r2SCAN gives a Ga atom (neighbours O at 1.90, 1.92, 1.94, 1.97 and 2.02 Å; nearest metal Ga at 2.83 Å) in a-InGaZnO4 (cooling rate 270 K/ps) (non-defective cell, melt-quench realization 6) (remark: not checked against measurements; a learned potential made the glass) a Ga 1s binding energy shift without final-state effects, relative to the Ga average in the defect-free film of 0.18 eV.